Computed values

We ran PBEsol on a (111) slab of silicon (hydrogen-terminated film, 6.3 Å thick) and found that its electron affinity is 3.57 eV.

We ran PBEsol on MnFe3 (P-6m2) and found that its volume is 10.0 Å³ per atom.

When RhSi (P21/c) is calculated with SCAN (remark: doubtful), the density of states within about 0.2 eV of the Fermi level is 0.080 states/eV per atom.

When a (100) slab of CoNiAl2 (Pmma) (4.0 Å slab) is calculated with r2SCAN, the work function is 4.75 eV.